First-principles data

r²SCAN + SOC + Boltzmann transport with a constant mean free path run on Sr3In4Pb in Cmcm, r2SCAN structure, axes a < b < c (remark: not checked against measurements) finished: transverse orbital magnetoresistance Δρ/ρ at Bλ = 100 T nm (averaged over three axes) = 4.9 %, transverse orbital magnetoresistance Δρ/ρ at Bλ = 1000 T nm (averaged over three axes) = 140 %, three-axis-averaged longitudinal orbital magnetoresistance at Bλ = 100 T·nm = 1.1 %, three-axis-averaged longitudinal orbital magnetoresistance at Bλ = 1000 T·nm = 13 %
LAK + Boltzmann transport with a constant mean free path run on TaRuSi in Ima2, r2SCAN structure, axes c < a < b (remark: not checked against measurements) finished: transverse orbital magnetoresistance Δρ/ρ at Bλ = 100 T nm (averaged over three axes) = 2.6 %, transverse orbital magnetoresistance Δρ/ρ at Bλ = 1000 T nm (averaged over three axes) = 91 %, three-axis-averaged longitudinal orbital magnetoresistance at Bλ = 100 T·nm = 0.82 %, three-axis-averaged longitudinal orbital magnetoresistance at Bλ = 1000 T·nm = 19 %
PBEsol + Boltzmann transport with a constant mean free path run on PbZn5La2 in Cmcm, #63, r²SCAN geometry, a < c < b setting (remark: not checked against measurements) finished: transverse orbital magnetoresistance Δρ/ρ at Bλ = 100 T nm (averaged over three axes) = 3.2 %, transverse orbital magnetoresistance Δρ/ρ at Bλ = 1000 T nm (averaged over three axes) = 78 %, three-axis-averaged longitudinal orbital magnetoresistance at Bλ = 100 T·nm = 1.6 %, three-axis-averaged longitudinal orbital magnetoresistance at Bλ = 1000 T·nm = 31 %
r²SCAN + SOC + Boltzmann transport with a constant mean free path run on PdAsS in P213, r2SCAN structure (remark: not checked against measurements) finished: transverse orbital magnetoresistance Δρ/ρ at Bλ = 100 T nm (averaged over three axes) = 2.3 %, transverse orbital magnetoresistance Δρ/ρ at Bλ = 1000 T nm (averaged over three axes) = 63 %, three-axis-averaged longitudinal orbital magnetoresistance at Bλ = 100 T·nm = 0.70 %, three-axis-averaged longitudinal orbital magnetoresistance at Bλ = 1000 T·nm = 12 %
HSE06 + Boltzmann transport with a constant mean free path run on CuLuSb2 in P4/nmm, #129, r2SCAN-relaxed structure (remark: not checked against measurements) finished: transverse orbital magnetoresistance Δρ/ρ at Bλ = 100 T nm (averaged over three axes) = 2.6 %, transverse orbital magnetoresistance Δρ/ρ at Bλ = 1000 T nm (averaged over three axes) = 60 %, three-axis-averaged longitudinal orbital magnetoresistance at Bλ = 100 T·nm = 1.7 %, three-axis-averaged longitudinal orbital magnetoresistance at Bλ = 1000 T·nm = 30 %
HSE06 + Boltzmann transport with a constant mean free path run on InPt in C2/m, #12, r2SCAN-relaxed structure, b < c < a (remark: not checked against measurements) finished: transverse orbital magnetoresistance Δρ/ρ at Bλ = 100 T nm (averaged over three axes) = 2.4 %, transverse orbital magnetoresistance Δρ/ρ at Bλ = 1000 T nm (averaged over three axes) = 57 %, three-axis-averaged longitudinal orbital magnetoresistance at Bλ = 100 T·nm = 1.4 %, three-axis-averaged longitudinal orbital magnetoresistance at Bλ = 1000 T·nm = 29 %
r²SCAN + Boltzmann transport with a constant mean free path run on C16 NiZr2, r2SCAN-relaxed structure (remark: not checked against measurements) finished: transverse orbital magnetoresistance Δρ/ρ at Bλ = 100 T nm (averaged over three axes) = 3.2 %, transverse orbital magnetoresistance Δρ/ρ at Bλ = 1000 T nm (averaged over three axes) = 77 %, three-axis-averaged longitudinal orbital magnetoresistance at Bλ = 100 T·nm = 1.7 %, three-axis-averaged longitudinal orbital magnetoresistance at Bλ = 1000 T·nm = 32 %
r²SCAN + SOC + Boltzmann transport with a constant mean free path run on NiPdTe in Pnma, r2SCAN structure, axes b < c < a (remark: not checked against measurements) finished: transverse orbital magnetoresistance Δρ/ρ at Bλ = 100 T nm (averaged over three axes) = 3.3 %, transverse orbital magnetoresistance Δρ/ρ at Bλ = 1000 T nm (averaged over three axes) = 66 %, three-axis-averaged longitudinal orbital magnetoresistance at Bλ = 100 T·nm = 1.6 %, three-axis-averaged longitudinal orbital magnetoresistance at Bλ = 1000 T·nm = 25 %
HSE06 + Boltzmann transport with a constant mean free path run on Cu2BaP4 in Fddd, #70, r2SCAN-relaxed structure, a < b < c (remark: not checked against measurements; its Fermi surface is small, so slight doping could change this greatly) finished: transverse orbital magnetoresistance Δρ/ρ at Bλ = 100 T nm (averaged over three axes) = 2.6 %, transverse orbital magnetoresistance Δρ/ρ at Bλ = 1000 T nm (averaged over three axes) = 200 %, three-axis-averaged longitudinal orbital magnetoresistance at Bλ = 100 T·nm = 0.071 %, three-axis-averaged longitudinal orbital magnetoresistance at Bλ = 1000 T·nm = 1.3 %
HSE06 + Boltzmann transport with a constant mean free path run on PtSbSe in P213, #198, r2SCAN-relaxed structure (remark: not checked against measurements) finished: transverse orbital magnetoresistance Δρ/ρ at Bλ = 100 T nm (averaged over three axes) = 1.6 %, transverse orbital magnetoresistance Δρ/ρ at Bλ = 1000 T nm (averaged over three axes) = 49 %, three-axis-averaged longitudinal orbital magnetoresistance at Bλ = 100 T·nm = 0.68 %, three-axis-averaged longitudinal orbital magnetoresistance at Bλ = 1000 T·nm = 23 %
HSE06 + Boltzmann transport with a constant mean free path run on Nb7P4 in C2/m, r2SCAN structure, axes b < c < a (remark: not checked against measurements) finished: transverse orbital magnetoresistance Δρ/ρ at Bλ = 100 T nm (averaged over three axes) = 5.4 %, transverse orbital magnetoresistance Δρ/ρ at Bλ = 1000 T nm (averaged over three axes) = 98 %, three-axis-averaged longitudinal orbital magnetoresistance at Bλ = 100 T·nm = 3.3 %, three-axis-averaged longitudinal orbital magnetoresistance at Bλ = 1000 T·nm = 45 %
r²SCAN + Boltzmann transport with a constant mean free path run on Rh3Hf in Pm-3m, #221, r2SCAN-relaxed structure (remark: not checked against measurements) finished: transverse orbital magnetoresistance Δρ/ρ at Bλ = 100 T nm (averaged over three axes) = 0.35 %, transverse orbital magnetoresistance Δρ/ρ at Bλ = 1000 T nm (averaged over three axes) = 17 %, three-axis-averaged longitudinal orbital magnetoresistance at Bλ = 100 T·nm = 0.13 %, three-axis-averaged longitudinal orbital magnetoresistance at Bλ = 1000 T·nm = 3.1 %
PBEsol + Boltzmann transport with a constant mean free path run on InAuY in P-62m, #189, r2SCAN-relaxed structure (remark: not checked against measurements) finished: transverse orbital magnetoresistance Δρ/ρ at Bλ = 100 T nm (averaged over three axes) = 1.1 %, transverse orbital magnetoresistance Δρ/ρ at Bλ = 1000 T nm (averaged over three axes) = 35 %, three-axis-averaged longitudinal orbital magnetoresistance at Bλ = 100 T·nm = 0.50 %, three-axis-averaged longitudinal orbital magnetoresistance at Bλ = 1000 T·nm = 12 %
PBEsol + Boltzmann transport with a constant mean free path run on ReTaSi in Ima2, #46, after r2SCAN structural relaxation, unit cell with c < a < b (remark: not checked against measurements) finished: transverse orbital magnetoresistance Δρ/ρ at Bλ = 100 T nm (averaged over three axes) = 1.7 %, transverse orbital magnetoresistance Δρ/ρ at Bλ = 1000 T nm (averaged over three axes) = 58 %, three-axis-averaged longitudinal orbital magnetoresistance at Bλ = 100 T·nm = 0.46 %, three-axis-averaged longitudinal orbital magnetoresistance at Bλ = 1000 T·nm = 9.5 %
LAK + Boltzmann transport with a constant mean free path run on CaLiSi2 in Pnma, #62, r2SCAN-relaxed structure, b < a < c (remark: not checked against measurements) finished: transverse orbital magnetoresistance Δρ/ρ at Bλ = 100 T nm (averaged over three axes) = 0.55 %, transverse orbital magnetoresistance Δρ/ρ at Bλ = 1000 T nm (averaged over three axes) = 23 %, three-axis-averaged longitudinal orbital magnetoresistance at Bλ = 100 T·nm = 0.19 %, three-axis-averaged longitudinal orbital magnetoresistance at Bλ = 1000 T·nm = 5.3 %
PBEsol + Boltzmann transport with a constant mean free path run on CaGe2 in P63mc, #186, r2SCAN-relaxed structure (remark: not checked against measurements) finished: transverse orbital magnetoresistance Δρ/ρ at Bλ = 100 T nm (averaged over three axes) = 1.9 %, transverse orbital magnetoresistance Δρ/ρ at Bλ = 1000 T nm (averaged over three axes) = 89 %, three-axis-averaged longitudinal orbital magnetoresistance at Bλ = 100 T·nm = 0.55 %, three-axis-averaged longitudinal orbital magnetoresistance at Bλ = 1000 T·nm = 15 %
PBEsol + Boltzmann transport with a constant mean free path run on CaPtIn2 in Cmcm, r2SCAN structure, axes a < c < b (remark: not checked against measurements) finished: transverse orbital magnetoresistance Δρ/ρ at Bλ = 100 T nm (averaged over three axes) = 2.2 %, transverse orbital magnetoresistance Δρ/ρ at Bλ = 1000 T nm (averaged over three axes) = 49 %, three-axis-averaged longitudinal orbital magnetoresistance at Bλ = 100 T·nm = 0.95 %, three-axis-averaged longitudinal orbital magnetoresistance at Bλ = 1000 T·nm = 21 %
r²SCAN + SOC + Boltzmann transport with a constant mean free path run on Cu2HfIn in Fm-3m, r2SCAN structure (remark: not checked against measurements) finished: transverse orbital magnetoresistance Δρ/ρ at Bλ = 100 T nm (averaged over three axes) = 0.22 %, transverse orbital magnetoresistance Δρ/ρ at Bλ = 1000 T nm (averaged over three axes) = 11 %, three-axis-averaged longitudinal orbital magnetoresistance at Bλ = 100 T·nm = 0.28 %, three-axis-averaged longitudinal orbital magnetoresistance at Bλ = 1000 T·nm = 13 %
LAK + Boltzmann transport with a constant mean free path run on GaAuHf in P-6m2, #187, r2SCAN-relaxed structure (remark: not checked against measurements) finished: transverse orbital magnetoresistance Δρ/ρ at Bλ = 100 T nm (averaged over three axes) = 0.80 %, transverse orbital magnetoresistance Δρ/ρ at Bλ = 1000 T nm (averaged over three axes) = 43 %, three-axis-averaged longitudinal orbital magnetoresistance at Bλ = 100 T·nm = 0.32 %, three-axis-averaged longitudinal orbital magnetoresistance at Bλ = 1000 T·nm = 12 %
r²SCAN + SOC + Boltzmann transport with a constant mean free path run on Ag2BiO3 in Pnna, r2SCAN structure, axes a < b < c (remark: not checked against measurements; its Fermi surface is small, so slight doping could change this greatly) finished: transverse orbital magnetoresistance Δρ/ρ at Bλ = 100 T nm (averaged over three axes) = 6.1 %, transverse orbital magnetoresistance Δρ/ρ at Bλ = 1000 T nm (averaged over three axes) = 150 %, three-axis-averaged longitudinal orbital magnetoresistance at Bλ = 100 T·nm = 3.2 %, three-axis-averaged longitudinal orbital magnetoresistance at Bλ = 1000 T·nm = 39 %
PBEsol + Boltzmann transport with a constant mean free path run on Ni2LiSi in Fm-3m, #225, r2SCAN-relaxed structure (remark: not checked against measurements) finished: transverse orbital magnetoresistance Δρ/ρ at Bλ = 100 T nm (averaged over three axes) = 0.84 %, transverse orbital magnetoresistance Δρ/ρ at Bλ = 1000 T nm (averaged over three axes) = 19 %, three-axis-averaged longitudinal orbital magnetoresistance at Bλ = 100 T·nm = 0.12 %, three-axis-averaged longitudinal orbital magnetoresistance at Bλ = 1000 T·nm = 3.4 %
PBEsol + Boltzmann transport with a constant mean free path run on Rh3LaSi2 in Imma, #74, after r2SCAN structural relaxation, unit cell with c < a < b (remark: not checked against measurements) finished: transverse orbital magnetoresistance Δρ/ρ at Bλ = 100 T nm (averaged over three axes) = 1.7 %, transverse orbital magnetoresistance Δρ/ρ at Bλ = 1000 T nm (averaged over three axes) = 71 %, three-axis-averaged longitudinal orbital magnetoresistance at Bλ = 100 T·nm = 0.55 %, three-axis-averaged longitudinal orbital magnetoresistance at Bλ = 1000 T·nm = 11 %
r²SCAN + Boltzmann transport with a constant mean free path run on half-Heusler MgAuSn in F-43m, r2SCAN structure (remark: not checked against measurements) finished: transverse orbital magnetoresistance Δρ/ρ at Bλ = 100 T nm (averaged over three axes) = 0.74 %, transverse orbital magnetoresistance Δρ/ρ at Bλ = 1000 T nm (averaged over three axes) = 23 %, three-axis-averaged longitudinal orbital magnetoresistance at Bλ = 100 T·nm = 0.87 %, three-axis-averaged longitudinal orbital magnetoresistance at Bλ = 1000 T·nm = 20 %
LAK + Boltzmann transport with a constant mean free path run on Sn3GaZr5 in P63/mcm, #193, r2SCAN-relaxed structure (remark: not checked against measurements) finished: transverse orbital magnetoresistance Δρ/ρ at Bλ = 100 T nm (averaged over three axes) = 4.3 %, transverse orbital magnetoresistance Δρ/ρ at Bλ = 1000 T nm (averaged over three axes) = 85 %, three-axis-averaged longitudinal orbital magnetoresistance at Bλ = 100 T·nm = 1.8 %, three-axis-averaged longitudinal orbital magnetoresistance at Bλ = 1000 T·nm = 26 %